Within HISS, the P3Pd4Sr2(1 0 0) surface [I-4m2, no. 119] (4.2 Å film) (remark: doubtful: it includes the strain energy of another functional's geometry) is found to have a γ_surf of 1.2 J m⁻². Co4Ni [C2/m] was studied in PBEsol+SOC, where its DOS within ~0.2 eV of E_F equals 1.109 states/eV per atom, its maximum site-projected spin moment equals 1.605 Bohr magnetons and its largest single-atom μ_orb (magnitude) equals 0.069 Bohr magnetons. Within PBEsol, a neutral O vacancy (2-fold site) in RbIO2F2 [Pca21] (24-atom cell, from the pure elements) is found to have a formation energy E_f of 1.6 eV. Within HISS, the BCCoLa(1 0 0) surface [P4/nmm, no. 129] (9.3 Å film) (remark: doubtful: it includes the strain energy of another functional's geometry) is found to have a γ_surf of 0.8 J m⁻².